First-principles data

| Compound | System | Theory | Remark | Energy spacing between the highest and second-highest valence bands at K [meV] | Electrostatic potential offset Δφ of the upper layer relative to the lower (averaged over atomic positions) [mV] |
|---|---|---|---|---|---|
| AbA–BcB stacking of bilayer MoSSe with its Se-Mo-S sheets in Se-to-Se contact | at -2% biaxial strain, sites lettered from the bottom, anions in capitals | rev-vdW-DF2 with spin-orbit coupling | not checked against measurements | 39 | -28.4 |
| bilayer of H-MoSTe (Te-Mo-S from the bottom) on H-MoSTe (S-Mo-Te from the bottom) in AbA BcB stacking | sites lettered from the bottom, anions in capitals | rev-vdW-DF2 with spin-orbit coupling | not checked against measurements | 42 | -17.6 |